First-principles data

1. Pd2NiSn (P4/mmm): PBEsol lowest zone-center optical phonon frequency (negative if imaginary) 114.8 cm⁻¹
2. CO2 (P6322): PBEsol lowest zone-center optical phonon frequency (negative if imaginary) -289.3 cm⁻¹, average high-frequency dielectric constant 3.074, direction-averaged n(0) 1.753, birefringence (ne − no) 0.062 [expt.: CO2 (solid, Pa-3): refractive index = 1.41 (at 589 nm)]
3. ZrPt2S3Se3 (P3m1, trigonal): rVV10 lowest zone-center optical phonon frequency (negative if imaginary) 27.24 cm⁻¹
4. LaCdPTe (R-3m, rhombohedral): SevenNet-0 (machine-learned potential) lowest zone-center optical phonon frequency (negative if imaginary) 24.99 cm⁻¹